{"compound": "AlNiLa3Se7", "space_group": "P63, #173", "method": "DFT-r2SCAN", "density [g/cm³]": 5.67, "energy above competing phases [meV/atom]": -10, "cohesive energy [eV/atom]": 4.91}
{"compound": "TiSi2O5", "space_group": "C2/m, #12", "method": "r²SCAN+U", "density [g/cm³]": 2.51, "energy above competing phases [meV/atom]": 139}
{"compound": "Al2Cr", "space_group": "Cmcm, #63", "method": "DFT-r2SCAN", "density [g/cm³]": 3.96, "cohesive energy [eV/atom]": 3.69, "states at Fermi level [per eV per atom]": 0.473}
{"compound": "Zr4ThBa2N8", "space_group": "I4/mmm, #139", "method": "DFT-r2SCAN", "density [g/cm³]": 6.80, "energy above competing phases [meV/atom]": -44, "cohesive energy [eV/atom]": 6.46}
{"compound": "AlAgO2", "space_group": "P63/mmc, #194", "method": "DFT-r2SCAN", "density [g/cm³]": 6.30, "energy above competing phases [meV/atom]": -59, "cohesive energy [eV/atom]": 5.21}
{"compound": "ThC", "space_group": "Cmcm, #63", "method": "DFT-r2SCAN", "density [g/cm³]": 10.34, "energy above competing phases [meV/atom]": 192, "cohesive energy [eV/atom]": 7.00, "states at Fermi level [per eV per atom]": 0.24, "measured": "ThC (Fm-3m): density 10.64 g/cm³ (X-ray density), cohesive energy 1435 kJ/mol (heats of formation)"}
{"compound": "Ag2Cu2O5Se", "space_group": "P-1, #2", "method": "r²SCAN+rVV10", "density [g/cm³]": 6.38, "energy above competing phases [meV/atom]": 58, "cohesive energy [eV/atom]": 3.77}
{"compound": "SiO2", "space_group": "C2, #5", "method": "DFT-r2SCAN", "density [g/cm³]": 2.44, "cohesive energy [eV/atom]": 6.44, "measured": "SiO2 (amorphous, fused quartz fiber): density 2.2 g/cm³; SiO2 (quartz, P3121): cohesive energy 1851 kJ/mol (0 K)"}
{"compound": "Zn3Mn4Hf2C3", "space_group": "C2/c, #15", "method": "DFT-r2SCAN", "density [g/cm³]": 8.95, "energy above competing phases [meV/atom]": 91, "cohesive energy [eV/atom]": 4.75, "states at Fermi level [per eV per atom]": 0.10}
{"compound": "V3LaO6", "space_group": "C2/m, #12", "method": "r²SCAN+U", "density [g/cm³]": 4.99, "energy above competing phases [meV/atom]": 60}
{"compound": "MnSr3O5", "space_group": "P21/m, #11", "method": "r²SCAN+U", "density [g/cm³]": 5.16, "energy above competing phases [meV/atom]": 69}
{"compound": "Ir2PdGe", "space_group": "Cmcm", "method": "DFT-r2SCAN", "density [g/cm³]": 14.86, "energy above competing phases [meV/atom]": 195, "cohesive energy [eV/atom]": 5.64, "states at Fermi level [per eV per atom]": 0.75}